Calculated properties

We ran DFT (r2SCAN) on orthorhombic SnCa2 and found that its formation energy is -0.77 eV per atom.

We ran hybrid DFT (HSE06) on ZnSnF6 (space group Fm-3m) and found that its computed band gap is 6.03 eV.

We ran r²SCAN+rVV10 on Zn4Al13O26N2F (space group P-1) and found that its volume is 9.7 Å³ per atom.

We ran DFT (r2SCAN) on a (1 1 2)-oriented surface of PtTa4P (space group P4/mcc) and found that its surface energy is 2.25 J/m².

When Zn4HgPt5 (space group P4/m) is calculated with DFT (r2SCAN), the phonon-limited resistivity at 300 K is 4.7 μΩ cm.

When TiAl2O5 (space group C2/c) is calculated with DFT (r2SCAN), the density is 4.02 g/cm³, the energy above competing phases is 56 meV/atom and the cohesive energy is 6.52 eV/atom. Experiment gives TiAl2O5 (Cmcm) a density of 3.7 g/cm³.

When zinc-blende GeC (space group F-43m) (carriers: both) is calculated with a thermal average over PBEsol's bands (fitted to HSE06's, with spin-orbit coupling), the electrons' conductivity mass on HSE06's bands is 0.319 mₑ and the holes' conductivity mass on HSE06's bands is 0.590 mₑ.

When Zn2Ag2GeSiTe6 (space group P1) is calculated with MPB, on r²SCAN with the gap of HSE06, the least pitch of two waveguides at 1550 nm is 1079 nm.